Calculated properties

Q: What does r2SCAN+SOC give for rock-salt SrSe (space group Fm-3m)?
A: The SOC-induced split-off energy of the valence band is 0.40 eV, the valence-band spin-splitting energy is 0.00 meV, the linear spin-splitting coefficient for holes is 0.00 eV Å, the conduction-electron spin splitting is 0.00 meV and the spin-splitting parameter α of the conduction band is 0.00 eV Å.

Task: estimate the r²SCAN result for RhNb3P6O24 (space group R3).
Answer: occupation n_2p per O atom 5.0 and occupied O 2p band center relative to the valence band maximum -4.42 eV

Task: estimate the r²SCAN result for Ti2Ir5Pt (space group Pbam).
Answer: density of states at the Fermi energy including spin-orbit interaction 0.52 per eV per atom and E_coh (SOC) 6.61 eV/atom

Task: estimate the r²SCAN result for SnIr2Hf2 (space group P4/mbm).
Answer: occupation n_5p per Sn atom 2.8 and mean energy of the filled tin 5p states measured from the Fermi level -3.59 eV

Q: What does r²SCAN give for Ni4P3S5 (space group R3)?
A: The elastic constant C15 is 0.8 GPa.

Task: estimate the r²SCAN result for InMgCsF6 (space group Imma).
Answer: energy separation between the two highest valence bands 0.00 eV

Q: What does r2SCAN+rVV10 give for Ba4AuBi2As2 (space group C2/m)?
A: The luminous transmittance T_lum for a 10 nm thin film is 33 %, the energy width ΔE of the hyperbolic window is 0.37 eV and the ⟨ε2^inter⟩ (800–2500 nm) is 4.0.

Task: estimate the r²SCAN result for Zr8C3Sb2N3 (space group P-3m1).
Answer: formation energy -1.25 eV/atom

Task: estimate the r2SCAN+rVV10 result for MnBi3K3Se8 (space group R-3m).
Answer: magnetic moment per atom 0.00 μ_B/atom

Q: What does r²SCAN give for Pd2Gd2O5 (space group P42/m)?
A: The formation energy is -2.36 eV/atom.

Q: What does r²SCAN give for AgCu4Pd (space group Cmmm)?
A: The interband contribution to ε2 at 3 eV is 7.9 and the interband contribution to ε2 at 5 eV is 5.5.

Task: estimate the r²SCAN result for Fe2Zr13 (space group P-1).
Answer: relative change in magnetic moment per unit volumetric strain, (dM/M)/(dV/V) 3.79 and modulus of hydrostatic compression 92.4 GPa

Task: estimate the r²SCAN result for Sc3PdAl2 (space group P4/mmm).
Answer: unscreened free-electron (Drude) plasma energy 3.61 eV, minimum unscreened ħω_p over polarizations 3.10 eV, energy of the lowest-lying plasmon 13.69 eV, localised surface plasmon Q factor (−ε1/ε2) for 633 nm light 0.10, fraction of incident sunlight absorbed by an opaque specimen 43 % and luminous transmittance T_lum for a 10 nm thin film 23 %

Q: What does r²SCAN give for SnIn4 (space group C2/m)?
A: The zz component of the Sn electric-field-gradient tensor in its principal axis system is 7.63 ×10²¹ V/m² and the ηQ(Sn) is 0.19.

Task: estimate the r²SCAN result for PrB6 (space group Pm-3m).
Answer: DOS(EF) 0.10 per eV per atom

Q: What does r2SCAN+rVV10 give for Ti4OS8Cl6 (space group C2/c)?
A: The zz component of the O electric-field-gradient tensor in its principal axis system is -3.15 ×10²¹ V/m², the ηQ(O) is 0.01, the magnitude of the O quadrupole coupling constant is 1.95 MHz and the highest-frequency O NQR line is 0.585 MHz.

Q: What does r²SCAN give for CaEu2TaO6 (space group P21/c)?
A: The density of states at the Fermi energy including spin-orbit interaction is 1.04 per eV per atom.

Q: What does HSE give for IrRb2Br4F2 (space group I4/mmm)?
A: The calculated bandgap is 1.64 eV.

Task: estimate the r2SCAN+rVV10 result for LaPS4 (space group P21/c).
Answer: hole effective mass along [010] 0.79 m_0, hole eff. mass (9° from ab-plane normal) 1.8 m_0 and mh* (9° from a) 5.8 m_0

Task: estimate the r²SCAN result for GaPtRh3 (space group C2/c).
Answer: unscreened plasma frequency 2.91 eV, √⟨v_F²⟩ 2.09 ×10⁵ m/s, λ × ρ0 14.1 ×10⁻¹⁶ Ω m², minimum unscreened plasma frequency 2.63 eV, ħω_p (max) 3.26 eV and product of bulk resistivity and mean free path (ρ0λ) along the optimal axis 11.3 ×10⁻¹⁶ Ω m²

Task: estimate the r²SCAN result for CoVGe (space group Pnma).
Answer: occupation n_4p per Ge atom 3.2 and mean energy of the filled germanium 4p states measured from the Fermi level -3.85 eV

Task: estimate the r2SCAN+rVV10 shifted to the HSE06 gap result for Au2AgFrS2 (space group C2/m).
Answer: calculated optical absorption onset relative to Eg 0.29 eV, optical absorption edge at 10 μm⁻¹ (direct transitions only) 3.32 eV, α at 589 nm (direct transitions only) 0.00 per μm and theoretical maximum power conversion efficiency of a 0.5 μm thick solar cell from direct absorption 8.8 %

Q: What does r²SCAN give for Pt3Rh3Hf2 (space group Pmmm)?
A: The DOS(EF) is 0.68 per eV per atom.

Q: What does r²SCAN give for Ag2CaP4O12 (space group P4/nbm)?
A: The in-plane (ab) hole effective mass is 4.3 m_0 and the hole mass parallel to the c-axis is 2.5 m_0.